gallium mononitride (P63mc, No. 186), fluorine on the nitrogen sublattice at a threading edge dislocation with b = 1/3⟨11-20⟩, Burgers vector 1/3⟨11-20⟩, line along [0001], glide plane (1-100), core structure: 8 ring, one defect per 10.4 Å of line by DFT-r2SCAN (remark: this method missed its lab check in Si; the clean core has a lower form, which was corrected for; the core shifts or is rebuilt, so it depends on the defects' spacing) -> binding energy to the dislocation (positive = attractive) for a mid-gap Fermi level, charge state 0 at the core and +2 in the bulk 2.66 eV, dislocation binding energy of the defect with charge +2, positive if attractive 1.96 eV, dislocation binding energy of the defect with charge +1, positive if attractive 3.52 eV, dislocation binding energy of the defect with charge 0, positive if attractive 4.49 eV